{"formula": "4H-SiC", "case": "pair made of substitutional vanadium on the Si site and substitutional F on the C site, 4H polytype, charge +1, spin 3/2, on the hexagonal site of C and the quasi-cubic site of Si, about C1 symmetry, nucleus: Si with 4 C at 1.85 to 1.89 Å, 3.16 Å from the atom with the most spin", "xc": "r2SCAN on HSE06 geometries", "remark": "this charge is never the stable one; a state with opposed spins is lower; the ground state is unsure; the isotropic part lacks core polarization", "Si-29 contact hyperfine constant [MHz]": -12.2, "anisotropic ²⁹Si hyperfine constant b (A∥ = a + 2b) [MHz]": -0.74}